DFT results

We ran LDA on CaFCl (space group F-43m, #216) (remark: doubtful) and found that its total (electronic + ionic) dielectric constant is 14.
We ran PBE on HgMgF4 (space group Cmmm, #65) and found that its total (electronic + ionic) dielectric constant is 8.
When gamma-AgI (+3% biaxial strain in the (001) plane, other dimensions held) is calculated with PBE, the total (electronic + ionic) dielectric constant is 9. When unstrained AgI (sphalerite, F-43m) is measured, the static permittivity is 10.
When Al3InN4 (space group P3m1, #156) (at 2 GPa) is calculated with PBEsol, the total (electronic + ionic) dielectric constant is 10.
When TiAg2Cs2S4 (space group P42/mcm, #132) is calculated with PBEsol, the total (electronic + ionic) dielectric constant is 9.
We ran PBEsol on NbInC2 (space group P63mc, #186) (remark: doubtful) and found that its total (electronic + ionic) dielectric constant is 26.
We ran PBEsol on rutile (TiO2) (-1% biaxial strain in the (001) plane) and found that its total (electronic + ionic) dielectric constant is 289. Experiment gives unstrained TiO2 (rutile, P42/mnm) a static permittivity of 100 (static).
When rock-salt CsBr (space group Fm-3m, #225) is calculated with PBEsol, the total (electronic + ionic) dielectric constant is 6. Experimentally, CsBr (Pm-3m) has a static permittivity of 6.39 (low temperature).